Task: estimate the r2SCAN result for Ir replacing Al in ordered In0.25Al0.75As [P-43m] (atomically ordered alloy) (remark: this charge state isn't settled).
Answer: Q_Bader(Ir), q = 0 -0.25 e, Q_Bader(Ir), q = -1 -0.28 e and Q_Bader(Ir), q = -2 -0.36 e